First-principles data

low-density amorphous structure of InGaZnO4 at 5.24 grams per cubic centimetre, Zn atom (bonded to 4 O; to 3 O without the defect; 2.38 Å from the defect) at interstitial H (charge -1; as a hydroxyl; nearest metals Zn at 2.4 Å, Zn at 2.5 Å, Zn at 2.6 Å, In at 3.1 Å and Ga at 3.3 Å) by r2SCAN (remark: such values missed their lab check; a learned potential made the glass; metals trap two of the electrons, and in HSE06 such forms are almost never as stable as charge +1; includes a lasting rearrangement of the glass) -> ⁶⁷Zn quadrupole coupling constant (C_Q) 14.6 MHz, electric field gradient asymmetry parameter 0.32
a-In–Ga–Zn–O with cation ratio In:Ga:Zn = 1:3:6, Zn atom (bonded to 4 O; 3.44 Å from the defect) at an O vacancy (charge +2; the missing O was bonded to 1 Ga and 3 Zn; nearest metals Zn at 1.9 Å, Zn at 2.4 Å, Ga at 2.8 Å, Zn at 3.0 Å and Zn at 3.1 Å) by r2SCAN (remark: such values missed their lab check; a learned potential made the glass) -> ⁶⁷Zn quadrupole coupling constant (C_Q) 17.7 MHz, electric field gradient asymmetry parameter 0.52
amorphous InZnO_x (In/Zn = 1/3), Zn atom (bonded to 4 O; 3.03 Å from the defect) at interstitial H (charge +1; as a hydroxyl; nearest metals Zn at 2.2 Å, Zn at 2.3 Å, In at 2.7 Å, In at 2.8 Å and Zn at 2.9 Å) by HSE06 on r2SCAN geometries (remark: such values missed their lab check; a learned potential made the glass) -> ⁶⁷Zn quadrupole coupling constant (C_Q) 22.5 MHz